IrSi [Pnma, no. 62], vacancy-mediated Ag diffusion, on Ir's site, paired with a vacancy of Ir, axes b < a < c, rich limits set by the pure elements or spontaneous vacancies, ignoring other compounds by PBEsol on r2SCAN geometries (remark: the same calculation in r2SCAN missed its lab check; an upper bound; diffusion in real samples may be far faster) -> activation energy of diffusion with equilibrium vacancies (Ir-rich) 4.89 eV, activation energy of diffusion with equilibrium vacancies (Si-rich) 3.44 eV
HfC [Fm$\bar{3}$m, no. 225], vacancy-mediated In diffusion, on C's site, paired with a vacancy of C, rich limits set by the pure elements or spontaneous vacancies, ignoring other compounds by PBEsol on r2SCAN geometries (remark: the same calculation in r2SCAN missed its lab check; diffusion in real samples may be far faster) -> activation energy of diffusion with equilibrium vacancies (Hf-rich) 3.46 eV, activation energy of diffusion with equilibrium vacancies (C-rich) 4.68 eV
Al$_{3}$Ru$_{2}$ [I4/mmm, no. 139], vacancy-mediated Ag diffusion, on Ru's site, paired with a vacancy of Ru, rich limits set by the pure elements or spontaneous vacancies, ignoring other compounds by r2SCAN (remark: this method missed its lab check; an upper bound; diffusion in real samples may be far faster) -> activation energy of diffusion with equilibrium vacancies (Ru-rich) 5.76 eV, activation energy of diffusion with equilibrium vacancies (Al-rich) 3.85 eV
Al$_{2}$Pt [Fm$\bar{3}$m, no. 225], vacancy-mediated Os diffusion, on Al's site, paired with a vacancy of Al, rich limits set by the pure elements or spontaneous vacancies, ignoring other compounds by PBEsol on r2SCAN geometries (remark: the same calculation in r2SCAN missed its lab check; diffusion in real samples may be far faster) -> activation energy of diffusion with equilibrium vacancies (Pt-rich) 2.67 eV, activation energy of diffusion with equilibrium vacancies (Al-rich) 3.96 eV
MoSi2 [I4/mmm], Cd migration by the vacancy mechanism, on Si's site, paired with a vacancy of Si, rich limits set by the pure elements or spontaneous vacancies, ignoring other compounds by r2SCAN (remark: this method missed its lab check; may not be converged with the cell's size; diffusion in real samples may be far faster) -> activation energy of diffusion with equilibrium vacancies (Mo-rich) 2.64 eV, activation energy of diffusion with equilibrium vacancies (Si-rich) 3.34 eV
TiRu [Pm$\bar{3}$m, no. 221], vacancy-mediated Na diffusion, on Ti's site, paired with a vacancy of Ti, rich limits set by the pure elements or spontaneous vacancies, ignoring other compounds by RPBE on r2SCAN geometries (remark: the same calculation in r2SCAN missed its lab check; may not be converged with the cell's size; an upper bound; diffusion in real samples may be far faster) -> activation energy of diffusion with equilibrium vacancies (Ru-rich) 4.61 eV, activation energy of diffusion with equilibrium vacancies (Ti-rich) 6.09 eV
TiSi [Pnma, no. 62], vacancy-mediated Zr diffusion, on Ti's site, paired with a vacancy of Ti, axes b < c < a, rich limits set by the pure elements or spontaneous vacancies, ignoring other compounds by r2SCAN (remark: this method missed its lab check; diffusion in real samples may be far faster) -> activation energy of diffusion with equilibrium vacancies (Ti-rich) 6.85 eV, activation energy of diffusion with equilibrium vacancies (Si-rich) 5.24 eV
TiB$_{2}$ [P6/mmm, no. 191], vacancy-mediated Sn diffusion, on Ti's site, paired with a vacancy of Ti, rich limits set by the pure elements or spontaneous vacancies, ignoring other compounds by RPBE on r2SCAN geometries (remark: the same calculation in r2SCAN missed its lab check; may not be converged with the cell's size; an upper bound; diffusion in real samples may be far faster) -> activation energy of diffusion with equilibrium vacancies (Ti-rich) 9.84 eV, activation energy of diffusion with equilibrium vacancies (B-rich) 6.73 eV
ZrC [Fm$\bar{3}$m, no. 225], vacancy-mediated Y diffusion, on Zr's site, paired with a vacancy of Zr, rich limits set by the pure elements or spontaneous vacancies, ignoring other compounds by PBEsol on r2SCAN geometries (remark: the same calculation in r2SCAN missed its lab check; a lower path may be missing; diffusion in real samples may be far faster) -> activation energy of diffusion with equilibrium vacancies (Zr-rich) 11.73 eV, activation energy of diffusion with equilibrium vacancies (C-rich) 10.76 eV
VN [P$\bar{6}$m2, no. 187], vacancy-mediated Cd diffusion, on V's site, paired with a vacancy of V, rich limits set by the pure elements or spontaneous vacancies, ignoring other compounds by r2SCAN (remark: this method missed its lab check; a structure wasn't relaxed in its final electronic state; diffusion in real samples may be far faster) -> activation energy of diffusion with equilibrium vacancies (V-rich) 6.49 eV, activation energy of diffusion with equilibrium vacancies (N-rich) 3.78 eV
MoC [P$\bar{6}$m2, no. 187], vacancy-mediated Y diffusion, on Mo's site, paired with a vacancy of Mo, rich limits set by the pure elements or spontaneous vacancies, ignoring other compounds by optB86b-vdW on r2SCAN geometries (remark: the same calculation in r2SCAN missed its lab check; diffusion in real samples may be far faster) -> activation energy of diffusion with equilibrium vacancies (Mo-rich) 8.44 eV, activation energy of diffusion with equilibrium vacancies (C-rich) 7.98 eV
MoP [P$\bar{6}$m2, no. 187], vacancy-mediated In diffusion, on P's site, paired with a vacancy of P, rich limits set by the pure elements or spontaneous vacancies, ignoring other compounds by r2SCAN (remark: this method missed its lab check; diffusion in real samples may be far faster) -> activation energy of diffusion with equilibrium vacancies (Mo-rich) 3.65 eV, activation energy of diffusion with equilibrium vacancies (P-rich) 5.06 eV